Simulation summary

* GeSi [P-6m2], carriers: holes: a model fitted to full electron-phonon transport (PBEsol, on bands fitted to HSE06's, with spin-orbit coupling) peak directionally averaged thermoelectric power factor for holes, predicted by a model fit to full matrix elements 41 μW/(cm K²)
* W$_6$ReIr [Pm-3, no. 200]: DFT (r2SCAN) E$_f$ 0.0 eV per atom
* Mg$_3$Al$_{13}$O$_2$ [P-3m1, no. 164], spin-orbit: if heavy: phonons alone in r²SCAN, at 300 K intrinsic (phonon-limited) resistivity ρ at 300 K 7.63 μΩ·cm, conduction-electron mean free path at 300 K calculated with r2SCAN plus any correction for spin-orbit interaction 13.1 nm
* Be$_2$GeO$_4$ [Pc, no. 7]: DFT (r2SCAN) E$_f$ -2.4 eV per atom